DFT results

When Mg(OH)F in Pnma is calculated with GW (G0W0 from r2SCAN), the computed least direct gap is 9.24 eV, the quasiparticle weight at valence top is 0.82 and the quasiparticle weight at conduction bottom is 0.89.
We ran r2SCAN shifted to the HSE06 gap on Mg3N6NpZr2 in No. 12 and found that its computed onset above band gap is 0.13 eV, its onset of direct absorption at 10 per μm is 1.80 eV, its direct absorption at 589 nm is 18 per μm and its efficiency of an ideal solar cell 0.5 μm thick by direct absorption is 28.1 %.